Calculated properties

We ran r2SCAN meta-GGA on YTaN2 (P6_3/mmc, no. 194) (in the unit cell of ScTaN2) and found that its mean nearest-neighbour distance is 2.183 Å and its mean bond length between the Y site and its 6 nearest neighbours is 2.256 Å.
We ran r2SCAN meta-GGA on BaIr2Ru (R3m, no. 160) (in the unit cell of BaIr2Ni) and found that its mean nearest-neighbour distance is 2.646 Å and its mean bond length between the Ru site and its 6 nearest neighbours is 2.540 Å.
We ran DFT (PBEsol) on Mg2CdHgSe4 (Pm) (on the lattice of Mg2CdHgTe4) and found that its mean nearest-neighbour distance is 2.670 Å and its mean bond length between the Se site and its 4 nearest neighbours is 2.715 Å.
We ran DFT (PBEsol) on Cs3AsO4 (P6_3, no. 173) (in the unit cell of Tl3AsO4) and found that its mean nearest-neighbour distance is 2.081 Å and its mean bond length between the Cs site and its 3 nearest neighbours is 2.782 Å.